Compound  System  Method  Remark  Result
α-cristobalite SiO2(101) with 4.9 single Si-OH groups per nm²  reaction Zn-O-H* + Hf(NMe2)4 → Zn-O-Hf(NMe2)3* + HNMe2 (next cycle's ligand exchange; following O-H* + ZnMe2 → O-ZnMe* + CH4 and then O-ZnMe* + H2O → O-Zn(OH)* + CH4; the grafted Zn is bonded to one O and one OH of the surface), lateral cell area of 1.63 nm²  r2SCAN+rVV10  -  interatomic distance of the newly created Hf-O bond in the reaction product 1.89 Å
(0001) surface of β-Si3N4 with 6.0 OH and 6.0 NH groups per square nanometre  reaction O-H* + Hf(MeCp)2Me(OMe) → O-Hf(MeCp)2(OMe)* + CH4 (Hf(MeCp)2Me(OMe) = methoxo(methyl)bis(methylcyclopentadienyl)hafnium), slab cell with a surface area of 1.50 nm²  r2SCAN+rVV10  the slab has a lower form  interatomic distance across the newly formed Hf–O bond in the relaxed product 2.06 Å
W native oxide, modeled as a-WO3 with 4.1 OH/nm²  reaction O-H* + Hf(MeCp)2Me(OMe) → O-Hf(MeCp)2Me* + MeOH (Hf(MeCp)2Me(OMe) = methoxo(methyl)bis(methylcyclopentadienyl)hafnium), slab cell with a surface area of 1.46 nm²  r2SCAN+rVV10  one patch of a glass that a learned potential made  interatomic distance across the newly formed Hf–O bond in the relaxed product 2.06 Å
amorphous TiO2 with 4.1 OH per nm²  reaction O-H* + HfCp(OMe)3 → O-Hf(C5H5)(OMe)2* + MeOH (HfCp(OMe)3 = (cyclopentadienyl)trimethoxohafnium), 1.46 nm² cell  r2SCAN+rVV10  one patch of a glass that a learned potential made  interatomic distance across the newly formed Hf–O bond in the relaxed product 2.07 Å